First-principles data

BaAuCu (space group P-6m2) by BLYP -> θD from the mean sound velocity 175.9 K
Cd3ZnS3Se (space group R3m, No. 160) by PBEsol -> θD from the mean sound velocity 231.9 K